Computed values

1. ZrSn2SiO8 [Cm]: SevenNet-l3i5 (machine-learned potential) (remark: doubtful: the cell and its end members may not have kept one structure) mixing energy relative to ZrSi3O8 and ZrSn3O8 in the Fmm2 structure 5.767 meV atom⁻¹
2. ZrSnSi2O8 [Cm]: rigid-ion Morse (force field) (remark: doubtful: the cell and its end members may not have kept one structure) mixing energy relative to ZrSi3O8 and ZrSn3O8 in the Fmm2 structure -7.619 meV atom⁻¹